Calculated properties

Ce(C2H3O2)2(H2O)6+ = Ce(C2H3O2)2(OH)(H2O)3 + 2 H2O + H+ (aqueous), ligand, in any protonation state: acetate | LC-ωPBE-D3(BJ)/SMD//B3LYP-D4 with no outer waters and a literature proton hydration energy (remark: the same calculation in ωB97M-V/SMD missed its lab check; the method's mean absolute error on like measurements is 4.1 log units) | −log K_a at 25 °C 10.5
acid dissociation [Ga(CH3N5)2(OH)2(H2O)2]⁺(aq) ⇌ [Ga(CH2N5)(CH3N5)(OH)2(H2O)](aq) + H2O + H⁺(aq), ligand, in any protonation state: 5-aminotetrazolate | ωB97M-V/C-PCM//B3LYP-D4 with no outer waters and a literature proton hydration energy (remark: the same calculation in ωB97M-V/SMD missed its lab check) | −log K_a at 25 °C 1.1
H⁺ release on reaction of aqueous [Ta(C4H3O6)(OH)3]⁻ with H2O to form [Ta(C4H3O6)(OH)4]²⁻, ligand, in any protonation state: L-tartrate | r2SCAN-D4/SMD//B3LYP-D4 with no outer waters and a literature proton hydration energy (remark: the same calculation in ωB97M-V/SMD missed its lab check; the method's mean absolute error on like measurements is 4.0 log units) | −log K_a at 25 °C 9.2
aqueous equilibrium [As(C6H4O2)(OH)4]⁻ ⇌ [AsO3(C6H5O2)]²⁻ + H2O + H⁺, ligand, in any protonation state: catecholate | LC-ωPBE-D3(BJ)/SMD//B3LYP-D4 with no outer waters and a literature proton hydration energy (remark: the same calculation in ωB97M-V/SMD missed its lab check; the method's mean absolute error on like measurements is 4.1 log units) | −log K_a at 25 °C 13.7
aqueous-phase deprotonation step [Hf(C2H4NO2)2(OH)2(H2O)] → [Hf(C2H4NO2)2(OH)3]⁻ + H⁺, ligand, in any protonation state: glycinate | ωB97M-V/SMD//B3LYP-D4 with 12 explicit outer waters (remark: this method missed its lab check; the method's mean absolute error on like measurements is 1.6 log units) | −log K_a at 25 °C 6.5 | standard molar Gibbs energy of reaction at 25 °C 36.9 kJ mol⁻¹
the aqueous equilibrium [Hf(C6H4O2)(H2O)6]²⁺ ⇌ [Hf(C6H4O2)(OH)(H2O)4]⁺ + H2O + H⁺, ligand, in any protonation state: catecholate | LC-ωPBE-D3(BJ)/SMD//B3LYP-D4 with no outer waters and a literature proton hydration energy (remark: the same calculation in ωB97M-V/SMD missed its lab check; the method's mean absolute error on like measurements is 4.1 log units) | −log K_a at 25 °C -2.6
the aqueous equilibrium [Au(C2H9N2)(OH)]⁺ ⇌ [Au(C2H8N2)(OH)] + H⁺, ligand, in any protonation state: ethylenediamine | LC-ωPBE-D3(BJ)/SMD//B3LYP-D4 with no outer waters and a literature proton hydration energy (remark: the same calculation in ωB97M-V/SMD missed its lab check; the method's mean absolute error on like measurements is 4.1 log units) | −log K_a at 25 °C 9.1
formation of neutral [Pt(SO4)(H2O)3] and H⁺ from the [Pt(HSO4)(H2O)3]⁺ cation in water, ligand, in any protonation state: sulfate | r2SCAN-D4/SMD//B3LYP-D4 with 12 explicit outer waters (remark: the same calculation in ωB97M-V/SMD missed its lab check; the method's mean absolute error on like measurements is 2.6 log units) | −log K_a at 25 °C -5.1
the aqueous equilibrium [La(C6H5O2)(H2O)7]²⁺ ⇌ [La(C6H4O2)(H2O)6]⁺ + H2O + H⁺, ligand, in any protonation state: catecholate | r2SCAN-D4/SMD//B3LYP-D4 with 12 explicit outer waters (remark: the same calculation in ωB97M-V/SMD missed its lab check; the method's mean absolute error on like measurements is 2.6 log units) | −log K_a at 25 °C 1.1
aqueous-phase deprotonation step [Ge(H2PO4)2(OH)2(H2O)] → [Ge(H2PO4)2(OH)3]⁻ + H⁺, ligand, in any protonation state: phosphate | ωB97M-V/SMD//B3LYP-D4 with no outer waters and a literature proton hydration energy (remark: this method missed its lab check; the method's mean absolute error on like measurements is 4.1 log units) | −log K_a at 25 °C -4.9 | standard molar Gibbs energy of reaction at 25 °C -27.9 kJ mol⁻¹
the aqueous equilibrium [Ba(NO3)(H2O)8]⁺ ⇌ [Ba(NO3)(OH)(H2O)7] + H⁺, ligand, in any protonation state: nitrate | ωB97M-V/SMD//B3LYP-D4 with no outer waters and a literature proton hydration energy (remark: this method missed its lab check; the method's mean absolute error on like measurements is 4.1 log units) | −log K_a at 25 °C 17.8 | standard molar Gibbs energy of reaction at 25 °C 101.3 kJ mol⁻¹
formation of [Fe(C6H5O7)(OH)(H2O)2]²⁻(aq) and H⁺(aq) from [Fe(C6H5O7)(H2O)3]⁻(aq), ligand, in any protonation state: citrate | PBE0-D3(BJ)/SMD//B3LYP-D4 with 12 explicit outer waters (remark: the same calculation in ωB97M-V/SMD missed its lab check; the method's mean absolute error on like measurements is 2.2 log units) | −log K_a at 25 °C 9.9
proton dissociation step [Ce(C3H3O4)(H2O)7]^3+ <=> [Ce(C3H3O4)(OH)(H2O)6]^2+ + H^+ in water, ligand, in any protonation state: malonate | r2SCAN-D4/SMD//B3LYP-D4 with 12 explicit outer waters (remark: the same calculation in ωB97M-V/SMD missed its lab check; the method's mean absolute error on like measurements is 2.6 log units) | −log K_a at 25 °C 1.0
aqueous-phase deprotonation step [Mg(C6H6O7)(H2O)3] → [Mg(C6H5O7)(H2O)3]⁻ + H⁺, ligand, in any protonation state: citrate | PBE0-D3(BJ)/SMD//B3LYP-D4 with 12 explicit outer waters (remark: the same calculation in ωB97M-V/SMD missed its lab check; the method's mean absolute error on like measurements is 2.2 log units) | −log K_a at 25 °C 1.0
the aqueous equilibrium [Zn(C3H4N2)2(H2O)4]²⁺ ⇌ [Zn(C3H4N2)2(OH)(H2O)]⁺ + 2 H2O + H⁺, ligand, in any protonation state: imidazole | ωB97M-V/SMD//B3LYP-D4 with no outer waters and a literature proton hydration energy (remark: this method missed its lab check; the method's mean absolute error on like measurements is 4.1 log units) | −log K_a at 25 °C 4.0 | standard molar Gibbs energy of reaction at 25 °C 22.8 kJ mol⁻¹
the aqueous equilibrium [Au(NH2OH)(H2O)]⁺ ⇌ [Au(NH2OH)(OH)] + H⁺, ligand, in any protonation state: hydroxylamine | PBE0-D3(BJ)/SMD//B3LYP-D4 with 12 explicit outer waters (remark: the same calculation in ωB97M-V/SMD missed its lab check; the method's mean absolute error on like measurements is 2.2 log units) | −log K_a at 25 °C 5.0